{"formula": "SrPd2Cd2", "sg": "I4/mmm", "xc": "r2SCAN+rVV10", "theoretical E_gap [eV]": 0.00}
{"formula": "BaMgSn", "sg": "P4/nmm", "xc": "PBE", "crystal density [g/cm³]": 4.63, "decomposition energy (negative if stable) [meV atom⁻¹]": -110, "atomization energy per atom [eV per atom]": 2.78, "density of states at the Fermi level [per eV per atom]": 0.12}